Within rev-vdW-DF2, 1T-tin disulfide is found to have a calculated band-gap energy of 1.13 eV. When SnS2 (P-3m1) is measured, the band gap is 2.3 eV (hexagonal).
Within SOGGA11, GaZnMo4C2 (P-6m2) is found to have a calculated band-gap energy of 0.00 eV.
InLaOSe2 (P4/nmm) was studied in DSH, where its calculated band-gap energy equals 1.83 eV.
SnAs (C2/m) was studied in rev-vdW-DF2, where its calculated band-gap energy equals 0.00 eV.